We ran HSE06 on AuZnGe (110) [No. 216] (4.3 Å thick) and found that its work function is 4.58 eV. We ran TM on L21 TiMn₂Al (110) (4.2 Å thick) (remark: doubtful) and found that its work function is 4.19 eV.